{"formula": "CS₂", "sg": "Cmce", "xc": "HSE06+D3", "lowest ω_opt(Γ) (< 0 if imaginary) [cm-1]": 26.71}
{"formula": "Hg₂Pb₂S₃Te", "sg": "Amm2", "xc": "PET-MAD-S 1.6 (machine-learned potential)", "remark": "without LO-TO splitting", "ω_max(Γ) [cm-1]": 255}
{"formula": "In₅BP₆", "sg": "C2/m", "case": "at 5 GPa", "xc": "PET-OMAD-S (machine-learned potential)", "average volume per atom [Å^3/atom]": 18.0}
{"formula": "BiIn₅Au₂Ni₂", "sg": "P3m1", "xc": "SevenNet-l3i5 (machine-learned potential)", "remark": "doubtful: it relaxed to a cell whose proportions differ from the given one's by over 8%", "average volume per atom [Å^3/atom]": 21.9}